DFT results

Sn2Ge3Si3 [Amm2] was studied in SCAN, where its mean atomic volume equals 24.6 A^3/atom. V2S5 [#11] (biaxial ε∥ = +0.5%, (001) plane) was studied in HSE06+D3(BJ), where its mean atomic volume equals 19.2 A^3/atom. ordered InP0.6Sb0.4 [#160] was studied in GGA-PBEsol, where its mean atomic volume equals 28.9 A^3/atom. Within LDA, Na2HgCl4 [Cmmm] is found to have a mean atomic volume of 23.5 A^3/atom. TlTaF6 [#148] was studied in TM, where its mean atomic volume equals 25.6 A^3/atom. Within PET-OMAD-S (machine-learned potential), 211 MAX phase Ti2AlC is found to have a mean atomic volume of 13.6 A^3/atom. Within SevenNet-l3i5 (machine-learned potential), Mn6Bi3Se2S [#12] (remark: not the ground state) is found to have a mean atomic volume of 20.3 A^3/atom. Within PET-OMat-S (machine-learned potential), K2CaCdBi2 [#115] is found to have a mean atomic volume of 37.6 A^3/atom.